First-principles data

1. an O vacancy with added 2 H near the interface of monoclinic HfO2(001) on amorphous SiO2, 0.2 Å into the monoclinic HfO2 from interface 1: HSE06 hybrid DFT (remark: one site in one model; shallow levels aren't counted; the passivant doesn't stay bonded at the defect; the defect moves or rebonds away from this site; a nearby site is lower; a lower state of another sort isn't counted; includes a wider rearrangement of the stack) equilibrium defect charge state for E_F at the monoclinic HfO2 VBM 4 e, most stable charge state with the Fermi level at the conduction-band minimum of monoclinic HfO2 -2 e